Computed values

When gaseous CrO2(NMe2)2 (name: bis(dimethylamido)dioxochromium) is calculated with ωB97M-V//ωB97X-D3(BJ), the contribution of chromium 3d atomic orbitals to the molecular orbital holding the excess electron in the relaxed anion is 57 %, the contribution of oxygen 2p atomic orbitals to the molecular orbital holding the excess electron in the relaxed anion is 17 %, the contribution of nitrogen 2p atomic orbitals to the molecular orbital holding the excess electron in the relaxed anion is 16 %, the fraction of the relaxed anion's excess-electron orbital outside the occupied free-atom shells is 4 % and the rms radius of the added electron's orbital at the anion equilibrium geometry is 1.5 Å.